Bi2ScAlO6 [P4/mmm] by DFT (PBE) => volume 12 Å³/atom